First-principles data

With r2SCAN, we obtain for an O atom (bonded to 3 In and 1 Ga; 3.57 Å from the defect) at an O vacancy holding one H (charge +1; as H on metal; the missing O was bonded to 1 In, 1 Ga and 1 Zn; nearest metals Ga at 2.0 Å, In at 2.3 Å, Zn at 2.5 Å, Ga at 2.8 Å and Ga at 3.2 Å) in amorphous InGaZnO4 (remark: such values missed their lab check; a learned potential made the glass) a C_Q(¹⁷O) of 2.20 MHz and an EFG asymmetry parameter η of 0.38.